First-principles data

vdW-DF2 predicts that Co2S (Cmcm, #63) (external pressure of 6 GPa) has a density of states within about 0.2 eV of the Fermi energy of 1.138 states/eV per atom.
BEEF-vdW predicts that Fe5Ga4Si (P4/mmm, #123) (fixed Fe5Al4Si cell) has a density of states within about 0.2 eV of the Fermi energy of 0.996 states/eV per atom, a spin polarization near E_F of -59.11 % and a maximum atom-resolved spin moment of 0.753 μB.
DFT-r2SCAN predicts that ordered W0.6Mo0.4 (Fmmm, #69) (under uniaxial strain of +1.5% in the [001] direction, other dimensions fixed) has a density of states within about 0.2 eV of the Fermi energy of 0.480 states/eV per atom and a tension-positive uniaxial stress of 7.010 GPa.
DFT-PBEsol gives IrAg2CuAl4 (P3m1, #156) (+1.5% biaxial (0001) strain at constant perpendicular cell length) a density of states within about 0.2 eV of the Fermi energy of 0.237 states/eV per atom, an elastic strain energy of 6.447 meV/atom and a ⟨σ_∥⟩ (tension positive) of 4.496 GPa.